LaAlO3 (I4/mcm), (100) surface, 8.1 Å film / MACE-MPA-0 (machine-learned potential) / surface energy 1.1 J/m2